Formula; Symmetry; Case; Method; Remark; Result
V_O near the interfaces of a HfO2/SiO2 bilayer on Si(001); -; 0.1 Å into the amorphous HfO2 from interface 2, the first interface of SiO2 with HfO2, at a site bonded to 2 Hf + 1 Si; TASK; "one site in one model; one charge is only metastable; the glass itself may hold the carrier; a nearby site is lower; a lower state of another sort isn't counted; the defect moves or rebonds away from this site; not converged with the cell's size; the same calculation in HSE06 missed its lab check"; ε(+1/0) − E_VBM, Si -0.55 eV
Cl at the coincidence interface of Cu(111) with bcc Ta(110); -; one solute atom per 0.78 nm², matched at 14:10 surface cells, rotated by 10.2°, Ta strained by 3.1% and -2.7%; RPBE; "the same calculation in r2SCAN missed its lab check; an idealized interface, with no sites tried inside the Ta; the conductor would break within itself first"; solute-induced change in the work of separation per solute atom in the Rice-Wang model, solute on the Ta side after fracture (negative = embrittling) -3.71 eV
C; Fd-3m, No. 227; substitutional Ag atom, neutral, 3 unpaired electrons; PBEsol (partly with r²SCAN force constants) + T-matrix and Boltzmann transport; "the same calculation in r2SCAN missed its lab check; leaves out scattering by the defect's spin or reorientation; from a small supercell, whose images affect the defect strongly"; "κ_lat(300 K) at a defect concentration of 1×10¹⁷ cm⁻³ 2280 W/(m K); κ_L at room temperature with 1 × 10¹⁸ defects/cm³ 2140 W/(m K); 300 K lattice thermal conductivity at a defect density of 1E19 cm-3 1510 W/(m K); lattice thermal conductivity (LTC) with 1 × 10^20 defects/cm^3 at room temperature 513 W/(m K)"
gaseous Ga(O2CH)2; -; name: bis(formato)gallium; PBE0-D3(BJ)//ωB97X-D3(BJ); not checked against measurements; "IE_v 8.64 eV; adiabatic ionisation potential (AIP) 7.13 eV; vertical electron affinity 1.47 eV; adiabatic electron affinity (anion optimises to a rearranged structure) 2.58 eV; vertical detachment energy of the rearranged negative ion 3.59 eV"
amorphous SiO2 surface with an OH density of 4.1 nm⁻²; -; "reaction Ru(chd)(CO)3 → Ru(chd)(CO)2* + CO (Ru(chd)(CO)3 = tricarbonyl(1,3-cyclohexadiene)ruthenium) at a full inhibitor layer of acetic acid (bound by AcOH + OH* → C2H3O2* + H2O; 3.4 per nm²), less one molecule per cell,, 1.45 nm² cell"; rev-vdW-DF2//r²SCAN+rVV10; "not checked against measurements; one patch of a glass that a learned potential made; the slab has a lower form"; "ΔE_TS (vs. separated reactants) 1.05 eV; activation energy from the adsorbed state 1.62 eV; ΔE_TS = E_TS(with inhibitor) − E_TS(without inhibitor), best site on each surface 0.06 eV; energy change of reaction from isolated reactants to adsorbed products 0.90 eV; reaction energy from the separated reactants to the separated products 1.04 eV"
GaSb; F-43m, No. 216; γ-line for a rigid shift of 1/2[1-10] on the (111) plane, in the shuffle set, with 2×10²⁰ free electrons per cm³; HSE06 on r²SCAN geometries; "not checked against measurements; the cell has little or no gap"; unstable stacking fault energy γ_usf with relaxation only normal to the slip plane 1030 mJ/m²
gas-phase ion-pair formation e⁻ + BMe2(NHtBu) → BMe2⁻ + NHtBu⁺ (rearranged) + e⁻; -; -; B2GP-PLYP-D3(BJ)//ωB97X-D3(BJ); not checked against measurements; thermodynamic threshold energy at 0 K 10.43 eV
Ru(0001) (clean surface); -; "C atom (in C2H6N; bonded to 3 H and N; one of 2 alike) of the adsorbed product of the step SiMe3* → SiMe2* + Me* (earlier: SiMe3(NMe2) dissociates at its bond to NMe2), coverage 0.99 per nm²"; r²SCAN ΔSCF on r²SCAN+rVV10 geometries; "its lab check passed, but had no case like this; the product may have lower forms"; C 1s BE (vs. E_F, one-point calibration to experiment) 285.26 eV
InGaZnO4 quenched into the amorphous state at 3 K ps⁻¹; -; "In atom (with a share of the trapped electrons; neighbours O at 2.08, 2.22 and 2.28 Å; nearest metal Zn at 2.75 Å; 3.24 Å from the defect) at interstitial H (charge -1; as a hydroxyl; nearest metals Zn at 2.5 Å, Zn at 2.6 Å, Ga at 2.7 Å, Zn at 2.8 Å and Ga at 3.2 Å)"; DFT-r2SCAN; "such values missed their lab check, which had only other elements; a learned potential made the glass; metals trap two of the electrons, and in HSE06 such forms are almost never as stable as charge +1; includes a lasting rearrangement of the glass"; "¹¹⁵In nuclear quadrupole coupling constant (C_Q) -440 MHz; electric field gradient asymmetry parameter 0.70"
third transition state in the aqueous cleavage of the Si-O bond of Si(OH)2-O in the ring Si(OH)2O(Si(OH)2O)3 (a cluster model of SiO2) by HF2⁻; -; "3 further explicit waters, etchant at 1 mol/L, associative path; at this point: H transfer"; B3LYP-D4/C-PCM; -; "length of the Si–O bond to the leaving group 1.864 angstrom; imaginary frequency magnitude 408 cm-1"
amorphous In-Ga-Zn oxide (In:Ga:Zn = 1:2:1); -; "O atom (bonded to 1 In, 1 Ga and 1 Zn; 3.22 Å from the defect) at interstitial H (charge -1; as H on metal; nearest metals Ga at 1.6 Å, Ga at 2.4 Å, Ga at 2.7 Å, Ga at 2.8 Å and Zn at 3.4 Å)"; DFT-r2SCAN; "such values missed their lab check; a learned potential made the glass; usually not the lowest form at this charge"; "¹⁷O quadrupole coupling constant (C_Q) 5.97 MHz; electric field gradient asymmetry parameter 0.21"
amorphous In-Zn-O with In:Zn = 5:1; -; "In atom (neighbours O at 2.09, 2.14, 2.14, 2.14 and 2.15 Å; nearest metal In at 3.13 Å; 5.09 Å from the defect) at an O vacancy (charge +1; the missing O was bonded to 3 In; nearest metals In at 1.9 Å, In at 2.0 Å, In at 2.1 Å, In at 3.5 Å and In at 3.8 Å)"; LAK on r²SCAN geometries; "not checked against measurements; a learned potential made the glass; it may ionize in a larger cell; the isotropic part lacks core polarization; this form is never the stable one in HSE06"; "¹¹⁵In isotropic hyperfine coupling constant 114 MHz; principal value of A(¹¹⁵In) with the smallest magnitude 112 MHz; second-strongest principal hyperfine coupling to the indium-115 nucleus 112 MHz; ¹¹⁵In HFCC (largest-magnitude principal component) 118 MHz"
substitutional Ag on the Te site in freestanding 2H-MoTe2 monolayer; -; -; DFT-HSE06; -; "stable charge state at midgap Fermi level 0.00 e; maximum stable defect charge q_max 1 e; minimum stable charge state -1 e"
[Ge(OH)4](aq) + C2H5NO2 ⇌ [Ge(C2H4NO2)(OH)3(H2O)](aq); -; ligand, in any protonation state: glycinate; ωB97M-V/SMD//B3LYP-D4 with 12 explicit outer waters plus a DLPNO-CCSD(T) correction found without them; not checked against measurements, and ωB97M-V/SMD's mean absolute error on binding constants is 1.8 log units; log K value for the reaction at 25 °C -2.2
ordered inverse spinel Zn2SnO4; P4122, No. 91; Gd on the Zn site, on the 4c site with 4 O neighbours at a mean 1.99 Å; HSE06 + a hydrogenic model with r²SCAN's band mass; "the host's gap may be too narrow; this method missed its lab check; 4f levels left out"; "(+/0) CTL above the VBM 3.30 eV; (+/0) CTL below the CBM 0.03 eV"
gas-phase reaction TaO(OiPr)3 → TaO(OH)(OiPr)2 + propene; -; -; CCSD(T)//PBE0-D3(BJ); not checked against measurements; ΔrH(298 K) 71.7 kJ mol⁻¹
interstitial F in non-crystalline Ga-Zn oxide of metal ratio Ga:Zn = 2:1; -; at a site where it rests at charge -1 as a fluoride ion, with F bonded to Ga at 1.98 Å, Ga at 2.04 Å, Fermi level at the conduction band minimum, against ½F2; DFT-r2SCAN; "a learned potential made the glass; not checked against measurements; one site in one model"; defect formation energy, q = -1 -3.29 eV
water-solvated [Sn(C6H4O2)(OH)2(H2O)2] complex; -; "octahedral, singlet, ligand bound by 2 phenolic O; ligand, in any protonation state: catecholate"; B3LYP-D4/C-PCM with no outer waters; -; "distance from the most positive H to its bonded O atom 0.974 angstrom; zero-point energy (ZPE) 425.5 kJ mol⁻¹; CN_Sn 6"
elementary step CH3CH(CH3)NCHCHNC(CH)CH3* → CH3CH(CH3)NCCHNC(CH)CH3* + H* at the Al/Co-terminated (110) surface of CoAl; -; -; optB88-vdW//rev-vdW-DF2; "the same calculation in rev-vdW-DF2 missed its lab check; the program warned about an electronic state"; activation energy (E_a) relative to the adsorbed reactant state 0.81 eV
alpha-Ti; -; -; RPBE; "not checked against measurements; the lattice has imaginary phonons at 295 K in one or more functionals"; "ρλ along the a axis at constant λ 12.8 ×10⁻¹⁶ Ω m²; resistivity–mean free path product for transport along c, constant-λ approximation 10.4 ×10⁻¹⁶ Ω m²; direction-averaged ρ₀λ product (constant mean free path approximation) 11.9 ×10⁻¹⁶ Ω m²"
amorphous Ga2O3; -; "H atom (neighbours Ga at 1.71 Å (which has 4 O), Ga at 1.77 Å (4 O); nearest O at 2.65 and 2.66 Å) at an O vacancy holding one H (charge +1; as H on metal; the missing O was bonded to 3 Ga; nearest metals Ga at 1.7 Å, Ga at 1.9 Å, Ga at 2.5 Å, Ga at 3.1 Å and Ga at 3.5 Å)"; HSE06 on r²SCAN geometries; "such values missed their lab check, which had only other elements; a learned potential made the glass"; "²H C_Q 0.065 MHz; electric field gradient asymmetry parameter 0.37"
lutetium-doped wurtzite GaN (8.33% of cation sites); -; (0001) film at +3% biaxial strain, one quasi-random Ga44Lu4N48 cell; r²SCAN+rVV10; not checked against measurements; open-circuit LA velocity along c, v_L^D 7.03 km s⁻¹
gas-phase reaction MoOCl4 + SiH(OSiH3)3 → MoH(O)Cl3 + SiCl(OSiH3)3; -; "second reactant: a molecular model of a hydride; surface modeled: silica"; ωB97X-D3(BJ); -; "d(Mo-Cl) for the reacting bond of reactant 1 2.27 angstrom; Mayer bond order of the reacting Mo-Cl bond in the first reactant 1.09; Mo Hirshfeld charge (first reactant) 0.82 e; reacting Si-H bond distance in reactant 2 1.47 angstrom; Mayer bond order of the reacting Si-H bond in the second reactant 0.97; Hirshfeld charge of the reacting Si atom in the second reactant 0.56 e"
Cl–Si(100)(2×1) with one Si–Cl bond per dimer atom; -; "C atom (in CH3; bonded to 3 H, and to Si of the surface) of reacted HfCp2Me2 (split into C11H13ClHf (with Cl from the slab, with no bond to the surface) and CH3 (on Si)), coverage 0.85 per nm²"; PBEsol ΔSCF on r²SCAN+rVV10 geometries; "its lab check passed, but had no case like this; other products may be lower"; carbon 1s ionisation energy referred to the adsorbate-free surface's vacuum level after calibration against a single measured line 289.03 eV